Computed values

diamond (C), N-Sn pair ($\mathrm{N_{C}}$–$\mathrm{Sn_{C}}$), charge 0, spin 1/2, about Cs symmetry, nucleus: C with 3 C at 1.49 to 1.50 Å, with the most spin by HSE06 -> smallest-magnitude principal value of the ¹³C hyperfine tensor 108 MHz, A(¹³C) principal value (second largest in magnitude) 109 MHz, largest-magnitude principal component of the carbon-13 HFC tensor 308 MHz, core polarisation term of the ¹³C isotropic HFCC -79.5 MHz
H$_{3}$O⁺-assisted aqueous hydrolysis of the Hf-O bond in the Hf silicate cluster HfF$_{3}$-OSi(OH)$_{3}$, 1 M etchant, +3 explicit H2O, hydrolytic cleavage by PBE0-D3(BJ)/SMD//B3LYP-D4 (remark: this method missed its lab check; the change with temperature is unreliable; B3LYP-D4 and ωB97M-V disagree, so the saddle may be misplaced; the metal has fewer neighbors than in many solids, so may react far more easily than its film; the metal may hold too few waters; ωB97M-V's barriers on metals are below measured ones; forms with a further bridge, which can be much lower, were left out) -> log10(k$_{Eyring}$/s⁻¹) per bond at 80 °C with 1 mol/L etchant 8.2, log10(k$_{Eyring}$/s⁻¹) per bond at 160 °C with 1 mol/L etchant 9.1
CHNHC adsorbed on Co/Si-terminated CoSi2(110) by rev-vdW-DF2 -> total net Bader charge summed over the adsorbate atoms -1.85 e, work function change upon adsorption at one adsorbate per 1.21 nm² -0.35 eV, highest unscaled harmonic adsorbate frequency ω$_{max}$ 3226 cm^-1
amorphous 2:3:1 indium-gallium-zinc oxide, O atom (bonded to 1 In and 3 Ga at 1.91 to 2.18 Å), sample 8, generated by quenching, no defect introduced by r²SCAN (remark: such values missed their lab check; a learned potential made the glass) -> ¹⁷O C_Q -2.82 MHz, EFG asymmetry parameter η 0.31
added chlorine atom in amorphous Ta$_{50}$Si$_{20}$N$_{30}$, not ZPE-corrected, mean across cells by RPBE on rescaled r2SCAN geometries (remark: not checked against measurements; a site's energy may be too low, if the glass itself settled; a most stable site has a host atom moved to another place, and a lower one may have been missed; a lower path may have been missed; the glass itself settled at a site, which makes this unsure; the chain of hops may not join up in DFT; for H in metallic glasses such barriers are mostly above the measured ones; a learned potential made the glass) -> activation energy for diffusion Q$_{d}$ 3.64 eV
β-Si$_{3}$N$_{4}$(0001) slab covered with 6.0 Cl/nm² and 6.0 NH/nm², etch step (*N)2(*NH)SiCl + H2O(g) → (*N)(*NH)SiCl(OH) + *NH (H2O breaking the Si-N back bond (to *N)), A$_{cell}$ = 1.50 nm² by transition-state theory on HSE06-D3(BJ)//r2SCAN+rVV10 (remark: r2SCAN+rVV10 missed its lab check on barriers) -> log₁₀[r(1 Torr, 25 °C)/s⁻¹] for reaction from the gas phase (r per free site) -35.6, log₁₀[r(1 Torr, 250 °C)/s⁻¹] for reaction from the gas phase (r per free site) -19.6, log₁₀[r(1 Torr, 600 °C)/s⁻¹] for reaction from the gas phase (r per free site) -11.0, decadic logarithm of the barrier-crossing rate constant in s⁻¹ from the adsorbed state at 25 °C -29.8
dissociation of adsorbed H$_{2}$O to adsorbed OH and H on Mo(321) with 1.8 preadsorbed acetylacetonate ligands per nm², 1.67 nm² cell, acac: acetylacetonate by rev-vdW-DF2 (remark: not checked against measurements; the layer has a lower arrangement that the search missed) -> ΔE$_{rxn}$ (species adsorbed separately) -1.89 eV
gas-phase reaction CH3CH2N(CH3)CH3 → CH3CH2NCH3 + CH3 by rev-vdW-DF2//PBE0-D3(BJ) (remark: not checked against measurements) -> ΔH$_{r}$(T = 298 K) 317.9 kJ/mol
the aqueous equilibrium [TiO(C6H4O2)(OH)2]²⁻ + C6H6O2 ⇌ [Ti(C6H4O2)2(OH)2]²⁻ + H2O, ligand, in any protonation state: catecholate by LC-ωPBE-D3(BJ)/SMD//B3LYP-D4 with no outer waters (remark: not checked against measurements, and ωB97M-V/SMD's mean absolute error on binding constants is 9.3 log units) -> log K at 25 °C 8.3
(101) face of α-cristobalite (SiO$_{2}$) bearing 4.9 single silanols (≡Si–OH) per square nanometre, reaction O-Si(SiCl3)Cl2* + H2O → O-SiCl2(OH)* + SiHCl3 (co-reactant's ligand exchange; following O-H* + Si2Cl6 → O-Si(SiCl3)Cl2* + HCl; the grafted Si is bonded to one O of the surface; SiCl3 = trichlorosilyl), A$_{cell}$ = 1.63 nm² by rev-vdW-DF2//r2SCAN+rVV10 (remark: not checked against measurements) -> initial-state adsorption energy ΔE$_{ads}$ (negative if energetically favourable) -0.64 eV, overall reaction energy at the most favourable site found (isolated reactants → isolated products) -1.10 eV
monoclinic HfO$_{2}$ (space group P2$_{1}$/c), Ir substituting for Hf ($\mathrm{Ir_{Hf}}$), q = 0, S = 1/2, approximately C1 symmetry by HSE06 -> N↑ − N↓ summed over all Hf atoms 0.01 electrons, N↑ − N↓ summed over all Ir atoms 0.75 electrons, N↑ − N↓ summed over all O atoms 0.24 electrons
ordered Hf$_{0.5}$Zr$_{0.5}$O$_{2}$ (space group Pc), F-W pair ($\mathrm{F_{O}}$–$\mathrm{W_{Hf}}$), polar orthorhombic phase, Hf and Zr in alternate (001) planes, charge 0, spin 3/2, on the O site with 2 Hf and 1 Zr at a mean 2.11 Å, about C1 symmetry, nucleus: Zr with 7 O at 2.04 to 2.25 Å, 3.35 Å from the atom with the most spin by PBEsol on HSE06 geometries (remark: hardly checked against measurements for such a metal; the isotropic part lacks core polarization) -> anisotropic component (A∥ − A$_{iso}$)/2 of the ⁹¹Zr hyperfine tensor 0.32 MHz
NH$_{3}$(ads) on the mixed Sc–Si termination of ScSi(010) (unit cell edges c < a < b) by r2SCAN+rVV10//rev-vdW-DF2 (remark: the same calculation in rev-vdW-DF2 missed its lab check) -> binding energy to the surface (negative if bound) -1.09 eV
NiSi (space group Pnma), Cr hopping between interstitial positions, cell setting with b < a < c by RPBE on r2SCAN geometries -> Cr magnetic moment in the lowest-energy configuration 1.28 μB
O_N substitutional at a three-Ga-backed N dangling-bond site near a Si$_{3}$N$_{4}$/polar-face GaN interface, d = 1.0 Å into GaN, interface 2: N-polar GaN(000$\bar{1}$)/Si$_{3}$N$_{4}$ by HSE06 (remark: one site in one model) -> O–Ga bond length, the shortest bond of the O atom, in charge state 0 1.890 Å
wurtzite-phase ZnO(10$\bar{1}$0) after fluorination, at 11.9 F per nm², etch step HF(g) → F (on 3 Zn) + H (on 1 O), with the surface's O-Zn parted (HF splitting its H-F bond, starting over Zn and O), A$_{cell}$ = 1.34 nm² by HSE06-D3(BJ)//r2SCAN+rVV10 (remark: not checked against measurements; the surface is metastable, as it has a lower form) -> binding energy of the reactant to the surface (negative if bound) -0.43 eV, ΔE (separated reactants → product) -0.84 eV
Ni_i in amorphous ZrO$_{2}$, charge state 0, ground-state site in each structural model, averaged over models by DD-PBE0 on r2SCAN geometries (remark: not checked against measurements; a learned potential made the glass) -> solution energy relative to a free Ni atom -2.14 eV
WN (space group Pm$\bar{3}$m), Rh hopping between interstitial positions by RPBE on r2SCAN geometries (remark: not checked against measurements) -> E$_{m}$ (3D) 4.44 eV, solution energy at the highest saddle point, relative to bulk Rh 7.06 eV
added oxygen atom in amorphous Ni$_{50}$Ta$_{50}$, one cell, most stable site, distances to neighboring Ta atoms 2.05, 2.06, 2.06 and 2.07 Å, without ZPE correction by r²SCAN (remark: not checked against measurements; a learned potential made the glass) -> absorption energy per atom at the most stable site relative to triplet-state O$_{2}$ gas -3.90 eV
HF$_{2}$⁻-mediated Y–O bond scission in the Y$_{2}$O$_{3}$ model cluster YF$_{2}$(H$_{2}$O)-OY(OH)$_{2}$(H$_{2}$O) in water, 3 added explicit waters, c(etchant) = 1 mol/L, via initial addition of the new group to the metal by ωB97M-V/C-PCM//B3LYP-D4 (remark: this method missed its lab check; another path, with a much lower barrier, may be taken instead; the metal has fewer neighbors than in many solids, so may react far more easily than its film; the metal may hold too few waters; ωB97M-V's barriers on metals are below measured ones; forms with a further bridge, which can be much lower, were left out) -> free energy of activation ΔG$_{act}$ (25 °C, max. rise from reactants or any prior minimum) 31.5 kJ/mol, log10(k$_{Eyring}$/s⁻¹) per bond at 25 °C with 1 mol/L etchant 7.3
reaction Ni(dmap)2(g) + 2 SiH4(g) → Ni(s) + 2 SiH3OCH(CH2N(CH3)2)(CH3)(g) + H2(g), dmap: 1-dimethylamino-2-propoxide by RPBE//rev-vdW-DF2 (remark: this method missed its lab check, putting depositions too far uphill) -> reaction energy (electronic) -2.06 eV, reaction free energy at 200 °C with each gas at 1 bar -2.26 eV, reaction free energy at 300 °C with each gas at 1 bar -2.31 eV, reaction free energy at 400 °C with each gas at 1 bar -2.36 eV
Al_Zr + V_O complex at the (010)-plane 180° domain wall in Pca2₁ orthorhombic ZrO$_{2}$, no sign change of the tetragonal order parameter at the wall, polar sheets in register, charge +1 defect at (x, y, z) = (0, 0, 0) and (0.25, -0.25, -0.25) of the nonpolar parent cell, 3-fold O site, one such defect every 54 Å² of wall by PBEsol on r2SCAN+rVV10 geometries (remark: not checked against measurements; uncorrected for its images' field, which can attract the wall) -> absolute value of the defect energy difference between the two domains 0.101 eV
H$_{3}$PO$_{4}$-aided aqueous reaction of water with the SiO$_{2}$ model cluster SiF$_{3}$-OSi(OSiH$_{3}$)$_{3}$ that breaks the Si–O bond, 3 extra explicit H2O, [etchant] = 1 M, associative pathway by ωB97M-V/C-PCM//B3LYP-D4 (remark: this method missed its lab check; a structure keeps a stray imaginary mode) -> Gibbs free energy of the third intermediate (adduct) relative to the separated reactants at 25 °C 33.9 kJ/mol
Zr–N bond cleavage in Zr(OH)$_{3}$-NHZr(OH)$_{3}$ (a cluster model of an oxidized zirconium nitride surface) by OH⁻ in aqueous solution, 1 M etchant, +3 explicit H2O, hydrolytic cleavage by LC-ωPBE-D3(BJ)/SMD//B3LYP-D4 (remark: this method missed its lab check; the metal has fewer neighbors than in many solids, so may react far more easily than its film; the metal may hold too few waters; ωB97M-V's barriers on metals are below measured ones; forms with a further bridge, which can be much lower, were left out) -> free energy of activation ΔG$_{act}$ (25 °C, max. rise from reactants or any prior minimum) 61.0 kJ/mol, log10(k$_{Eyring}$/s⁻¹) per bond at 25 °C with 1 mol/L etchant 2.1
the gas-phase dissociative electron attachment e⁻ + WOCl4(py) → WOCl4⁻ + pyridine, py: pyridine by ωB97M-V//ωB97X-D3(BJ) (remark: not checked against measurements) -> thermochemical reaction threshold ΔE(0 K) -2.80 eV
otherwise H-saturated Si(110) surface, band of the Ge-H stretch of GeH bonded to Ge and two Si (one mode per cell) at the reacting site before the step Br* + H* → HBr(g) (at two bonded surface atoms (Ge-Br and Ge-H)), 1.3 nm² per periodic cell by rev-vdW-DF2 -> harmonic wavenumber 1989 cm^-1
rock-salt MgO, Ga-vacancy pair ($\mathrm{Ga_{Mg}}$–$\mathrm{V_{Mg}}$), charge +1, spin 1, about C2v symmetry, nucleus: Mg with 6 O at 2.01 to 2.23 Å, 2.23 Å from the atom with the most spin, mean of 2 alike by PBEsol on HSE06 geometries -> e²qQ/h for ²⁵Mg 2.84 MHz, local spin population from Voronoi analysis 0.006 electrons
gas-phase dissociative ionization e⁻ + Co(CO)2(NO)(SMe2) → Co(CO)2(NO) + Me2S⁺ + 2 e⁻ by r2SCAN-D4//ωB97X-D3(BJ) (remark: not checked against measurements) -> thermochemical reaction threshold ΔE(0 K) 9.77 eV
Ag_i in amorphous ZrSiO$_{4}$, charge q = +1, average of all cells by r2SCAN+rVV10 on r2SCAN geometries (remark: not checked against measurements; a learned potential made the glass) -> migration barrier over 10 Å from the lowest-energy site 1.60 eV
wurtzite GaN (space group P63mc), In on Ga's site next to Mg on Ga's site, charge 0, spin 1/2, about C1 symmetry, nucleus: N with 2 Ga at 1.89 Å, 1 Mg at 2.03 Å and 1 In at 2.07 Å, 3.24 Å from the atom with the most spin by PBEsol on HSE06 geometries (remark: may not be the lowest state of this charge; the cell is far too small for this state; not a gapped ground state in this method; sensitive to the k-mesh) -> isotropic hyperfine parameter A$_{iso}$ of ¹⁴N 0.58 MHz, dipolar hyperfine coupling T of ¹⁴N (A∥ = A$_{iso}$ + 2T) 1.10 MHz, ¹⁴N nuclear quadrupole coupling constant -1.84 MHz, local spin population from Voronoi analysis 0.028 electrons
Co (space group Fm-3m), free-standing 1.84 nm thick (110) film, 15 atomic layers by PBEsol (remark: a lower magnetic state may have been missed) -> largest local magnetic moment on any atom 1.82 μB, lowest site magnetic moment (largest moment taken as positive) 1.58 μB, Σμ_i over all atoms in the 15-atom cell 24.52 μB
hydroxylated ZrO$_{2}$(001) of the monoclinic phase, with 7.5 bridging OH groups per nm², reaction O-Ti(NMe2)3* + H2O → O-Ti(NMe2)2(OH)* + HNMe2 (co-reactant's ligand exchange; following O-H* + Ti(NMe2)4 → O-Ti(NMe2)3* + HNMe2; the grafted Ti is bonded to two O and one OH of the surface), A$_{cell}$ = 1.07 nm² by transition-state theory on r2SCAN+rVV10 (remark: this method missed its lab check on barriers; a higher saddle may lie on the way; a lower path may exist; the barrier may be largely the molecule's release from another site) -> decadic logarithm of the unimolecular rate constant (s⁻¹) for reaction of the adsorbed complex at 400 °C 0.7